Calculated properties

We ran AM05 on a neutral vacancy on the Pd sublattice in Mg10LaPd2 (space group P-1) (26-atom cell, from the pure elements) (remark: doubtful: it includes the strain energy of another functional's geometry) and found that its ΔEf is 2.44 eV.
We ran HSE06 hybrid DFT on Cs2Rb2HgBi2 (space group R-3m) and found that its computed E_gap is 0.84 eV.
We ran CAM-B3LYP on Ag4Cd2SiGeS8 (space group Pm) and found that its threshold energy for strong absorption (10 per micrometer) is 5.692 eV, its R at 589 nm is 12.58 %, its refractive index at 589 nm is 2.099, its k (589 nm) is 0.000, its refractive index at 193 nm is 2.690 and its k (193 nm) is 0.327.
When a Ba2Si(010) slab (space group Pnma) (5.3 Å film) is calculated with WC, the IP is 0.24 eV.